First-principles data

At the harmonic transition-state theory on rev-vdW-DF2 level, cyclo[C(CCH₃)CHCH(O)CHCH](ads) + O(ads) → cyclo[C(CCH₂)CHCH(O)CHCH](ads) + OH(ads) on Ru(101̄1) (remark: this method missed its lab check on barriers) shows a log10 k_fwd (s⁻¹ per site, unit coverages) at 200 °C of -0.7, a log10 k_fwd (s⁻¹ per site, unit coverages) at 300 °C of 1.6, a log10 k_fwd (s⁻¹ per site, unit coverages) at 400 °C of 3.2 and a lg(k_rev/s⁻¹) at 300 °C, site-normalised, unit coverages of 3.9. At the harmonic transition-state theory on optB88-vdW//rev-vdW-DF2 level, the reaction CH3C(O)CC(CH3)O* → CH3C(O)CC(CH2)O* + H* on Mo(110) (remark: the same calculation in rev-vdW-DF2 missed its lab check on barriers) shows a decadic logarithm of the forward rate coefficient in s⁻¹ at 200 °C of 5.9, a decadic logarithm of the forward rate coefficient in s⁻¹ at 300 °C of 7.0, a decadic logarithm of the forward rate coefficient in s⁻¹ at 400 °C of 7.8 and a lg(k_rev/s⁻¹) at 300 °C, site-normalised, unit coverages of 5.2.